Calculated properties

PBEsol predicts that Ni substituting for Cu at the (112)[1-10] symmetric tilt grain boundary in θ-CuAl2 (1.21 solute atoms per nm²) (remark: not checked against measurements; may include another fault beside the boundary; a lower structure may exist) has a segregation energy at the most favorable site relative to the corresponding bulk CuAl2 site, negative if segregating of -0.28 eV.